First-principles data

MoSeTe (space group R3m) was studied in PBE+D3(BJ), where its formation energy equals -0.5 eV per atom.
Within DFT-PBE, a neutral arsenic monovacancy (V(As)) (site 4 of 5) in Al2As5Ga5P2 (space group Cm) (simulation box of 42 atoms) is found to have an average outward movement of the atoms coordinating the defect site of -0.242 Å and a largest host-atom relaxation distance of 0.375 Å.
GeSiSn2 (space group Imm2) was studied in DFT-PBE, where its formation energy equals 0.1 eV per atom.
Within DFT (r2SCAN), a sheet of NiTe (space group R-3m) (3 layers) is found to have an E_vac − E_F of 4.7 eV.
A substitutional bismuth impurity at the platinum site (Bi(Pt)) in PtS4Sn (space group P3m1) (1/4 substitution) was studied in rev-vdW-DF2, where its lattice parameter along the a axis equals 3.661 Å, its lattice parameter c equals 11.25 Å, its mean dopant-site bond length (CN = 6) equals 2.709 Å and its change in cell volume per atom equals 3.159 %.
The (111) surface of bcc Fe (space group Im-3m) (7.2 Å film) was studied in DFT (LDA) (remark: doubtful: it includes the strain energy of another functional's geometry), where its specific surface energy equals 3.5 J/m². When Fe (Im-3m) is measured, the mean surface energy is 2 J/m² (rounded value).
Within DFT-PBEsol, Cu2O (space group Pn-3m) is found to have a lattice parameter along the a axis of 4.232 Å. As measured, Cu2O (Pn-3m) has a = 4.27 Å (cuprite, 299 K).
Within MACE-MPA-0 (machine-learned potential), a neutral nitrogen monovacancy (V(N)) in N3NbTa2 (space group P-6) (36-atom host supercell, chemical potentials taken from the elemental phases) is found to have an E_f of 2.2 eV.